Calculated properties

We ran PBE0-D3(BJ)/SMD//B3LYP-D4 on the aqueous cleavage of the Si-O bond of SiF-O at a corner of the cage Si4O6, whose other corners bear H (a cluster model of SiO2) by H3PO4 (3 further explicit waters, etchant at 1 mol/L, associative path) (remark: this method missed its lab check) and found that its Gibbs energy barrier at 25 °C (largest rise from the reactants or any minimum reached first) is 37.5 kJ/mol and its log10 of the Eyring rate per bond in s⁻¹ (25 °C, 1 mol/L of etchant) is 6.2.
We ran PBE0-D3(BJ)/SMD//B3LYP-D4 on the aqueous cleavage of the Si-O bond of Si(CH(CH3)2)(OH)2-OSiH3 (a cluster model of a low-k film or a silane's monolayer) by OH⁻ (3 further explicit waters, etchant at 1 mol/L, associative path) (remark: this method missed its lab check) and found that its Gibbs energy barrier at 25 °C (largest rise from the reactants or any minimum reached first) is 64.4 kJ/mol and its log10 of the Eyring rate per bond in s⁻¹ (25 °C, 1 mol/L of etchant) is 1.5.